formula & space group & method & result \\
\hline
GaO$_{3}$Sc & C2/c, monoclinic & r²SCAN & scandium 3d occupation number per atom 1.1; barycentre of the filled part of the Sc 3d band referenced to the valence band edge E$_{v}$ -2.66 eV; gallium 4s occupation number per atom 0.5; barycentre of the filled part of the Ga 4s band referenced to the valence band edge E$_{v}$ -5.51 eV; gallium 4p occupation number per atom 0.7; barycentre of the filled part of the Ga 4p band referenced to the valence band edge E$_{v}$ -3.36 eV \\
Cu3P2S8 & P-3m1 & r2SCAN+rVV10 & enthalpy of formation -0.23 eV/atom \\
Fe$_{3}$O$_{10}$P$_{2}$ & P2$_{1}$/c, monoclinic & r2SCAN+U & average Fe Bader charge 2.02 e; average P Bader charge 3.91 e; average O Bader charge -1.39 e \\
Cs$_{4}$LiO$_{12}$Pu$_{3}$ & Fmm2, orthorhombic & HSE & calculated smallest direct gap 2.34 eV \\
Y3Pt4In2 & C2/m & r²SCAN & C44 44.7 GPa; C55 39.9 GPa; C66 42.4 GPa; C15 10.9 GPa; C25 14.3 GPa; C35 9.4 GPa \\
Ir$_{2}$La$_{5}$Ru & Cm, monoclinic & r²SCAN & unscreened Drude plasma frequency ħω_p 2.49 eV; minimum principal-axis bare plasma energy ħω_p,min 2.07 eV; lowest plasmon energy 11.04 eV; fraction of incident sunlight absorbed by an opaque specimen 45 %; visible light transmittance of a 10 nm film 25 %; spectral width of the hyperbolic regime 0.00 eV \\
Al$_{6}$Gd$_{2}$PtSi$_{4}$ & R-3m, rhombohedral & r²SCAN & absorptive part ε$_{2}$ of the interband dielectric function averaged from 800 to 2500 nm 18 \\
Li3Fe2(PO4)2F2 & P-1 & r2SCAN+U shifted to the HSE06 gap & refractive index at 589 nm at 24° to the c axis 1.72; refractive index at 589 nm in a direction 14° from the a axis 1.88; refractive index at 589 nm in a direction 44° from the b axis 1.99 \\